First-principles data

Compound  Space group  Method  Remark  Result
Mg₂CdZn₃O₆  P3m1, #156  GGA-PBEsol  -  hole eff. mass (directional harmonic avg.) 1.125 mₑ; arithmetic mean of the Voigt and Reuss shear moduli 72.30 GPa; VRH-averaged elastic modulus E 189.7 GPa; second-order elastic constant C11 274.0 GPa; second-order elastic constant C12 118.1 GPa
Hg₂Zn₃S₄Se  R3m, #160  mBEEF  doubtful: the gap is so narrow that the bands may be inverted  hole eff. mass (directional harmonic avg.) 0.259 mₑ
KNaMg2Bi2  P4mm  r²SCAN  -  hole eff. mass (directional harmonic avg.) 0.191 mₑ
Pb₃Cd₂S₅  R3̄m, #166  r²SCAN  -  hole eff. mass (directional harmonic avg.) 0.576 mₑ
PdSiS₃  C2/m, #12  rVV10  -  hole eff. mass (directional harmonic avg.) 1.312 mₑ; arithmetic mean of the Voigt and Reuss shear moduli 12.41 GPa; VRH-averaged elastic modulus E 32.73 GPa; isotropic Poisson ratio (VRH) 0.319
Ba₂AuInO₄  P4/mmm, #123  LDA  doubtful  hole eff. mass (directional harmonic avg.) 0.615 mₑ
MgCu₂SiSe₄  I4̄2m, #121  r²SCAN+SOC  -  hole eff. mass (directional harmonic avg.) 0.419 mₑ
MgGeZn2S2O2  Pmm2  GGA-PBEsol  -  hole eff. mass (directional harmonic avg.) 1.123 mₑ; frequency of the highest optical mode at Γ in the computed cell 519.5 1/cm
ordered Mg₀.₂₅Zn₀.₇₅Se  P4̄3m, #215  GGA-PBEsol  -  hole eff. mass (directional harmonic avg.) 0.275 mₑ; arithmetic mean of the Voigt and Reuss shear moduli 23.85 GPa; VRH-averaged elastic modulus E 63.25 GPa; frequency of the highest optical mode at Γ in the computed cell 298.3 1/cm; ΔE_mix vs. F4̄3m ZnSe and F4̄3m MgSe 12.61 meV/atom; isotropic Poisson ratio (VRH) 0.326
Na₂ZnPbSeS₃  Cm, #8  MS-B86bl  doubtful  hole eff. mass (directional harmonic avg.) 1.478 mₑ
ordered KSe₀.₇₅S₀.₂₅  P3m1, #156  AM05  -  hole eff. mass (directional harmonic avg.) 0.966 mₑ; ΔE_mix vs. P63/mmc KS and P63/mmc KSe 5.790 meV/atom
RbAgCaH₄  I4mm, #107  OFR2  doubtful  hole eff. mass (directional harmonic avg.) 1.038 mₑ
Be₃MgSeTe₃  R3m, #160  GGA-PBEsol  -  hole eff. mass (directional harmonic avg.) 0.420 mₑ; arithmetic mean of the Voigt and Reuss shear moduli 26.89 GPa; VRH-averaged elastic modulus E 69.23 GPa; second-order elastic constant C11 95.28 GPa; second-order elastic constant C12 31.30 GPa
Mg₂HgZn₂Te₅  R3m, #160  GGA-PBEsol  -  hole eff. mass (directional harmonic avg.) 0.194 mₑ; arithmetic mean of the Voigt and Reuss shear moduli 15.24 GPa; VRH-averaged elastic modulus E 40.75 GPa; second-order elastic constant C11 65.40 GPa; second-order elastic constant C12 29.86 GPa
KTl₂AlF₆  Fm3̄m, #225  WC  -  hole eff. mass (directional harmonic avg.) 1.119 mₑ
Zn₂Si₂P₃Sb  C2, #5  AM05  -  hole eff. mass (directional harmonic avg.) 0.208 mₑ
CdHg2In3Sb3O3  Cm  r²SCAN  doubtful  hole eff. mass (directional harmonic avg.) 0.311 mₑ
Ag3Au3TaNbS8  C222  GGA-PBEsol  -  hole eff. mass (directional harmonic avg.) 0.578 mₑ; arithmetic mean of the Voigt and Reuss shear moduli 17.36 GPa; VRH-averaged elastic modulus E 44.72 GPa; frequency of the highest optical mode at Γ in the computed cell 385.4 1/cm; ΔE_mix vs. P4̄m2 Ag₆TaNbS₈ and P4̄m2 Au₆TaNbS₈ 1.29 meV/atom; isotropic Poisson ratio (VRH) 0.288
ordered Sr₀.₂₅Ca₀.₇₅S  P4/mmm, #123  revTPSS  -  hole eff. mass (directional harmonic avg.) 0.510 mₑ
Sr₃CaTa₂O₉  P3̄m1, #164  GGA-PBEsol  doubtful  hole eff. mass (directional harmonic avg.) 1.389 mₑ
CdSb₂  Pna2₁, #33  GGA-PBEsol  -  hole eff. mass (directional harmonic avg.) 0.330 mₑ; arithmetic mean of the Voigt and Reuss shear moduli 15.80 GPa; VRH-averaged elastic modulus E 41.66 GPa; isotropic Poisson ratio (VRH) 0.318; polycrystalline longitudinal sound velocity 3.247 km s⁻¹
SrAs₂Se₃S  P1, #1  MS-PBEl  -  hole eff. mass (directional harmonic avg.) 1.349 mₑ; ΔE_mix vs. P1 SrAs₂S₄ and P1 SrAs₂Se₄ -10.16 meV/atom
MgVI₄  R3̄m, #166  SCAN+rVV10  -  hole eff. mass (directional harmonic avg.) 3.479 mₑ; largest local spin magnetic moment μ_spin 2.681 Bohr magnetons
KInS₂  R3m, #160  LDA  -  hole eff. mass (directional harmonic avg.) 0.781 mₑ
CuNCO  Cmcm, #63  vdW-DF2  doubtful: it relaxed to a cell whose proportions differ from the given one's by over 8%  hole eff. mass (directional harmonic avg.) 1.274 mₑ
WRe₂S₂Se₄  Cm, #8  r²SCAN  doubtful: the gap is so narrow that the bands may be inverted  hole eff. mass (directional harmonic avg.) 1.455 mₑ
MgHg₂Zn₃Te₆  P3m1, #156  r²SCAN  -  hole eff. mass (directional harmonic avg.) 0.221 mₑ
RbLiZnO2  P3m1  LDA  -  hole eff. mass (directional harmonic avg.) 1.167 mₑ
Rb3AuI2  Immm  WC  -  hole eff. mass (directional harmonic avg.) 3.780 mₑ
SrRuHgH₆  R3m, #160  OFR2  -  hole eff. mass (directional harmonic avg.) 3.850 mₑ
MgCd₂HgS₂Se₂  Pm, #6  r²SCAN+D4  doubtful  hole eff. mass (directional harmonic avg.) 0.332 mₑ
LiMgInO₃  Imm2, #44  GGA-PBEsol  doubtful  hole eff. mass (directional harmonic avg.) 1.145 mₑ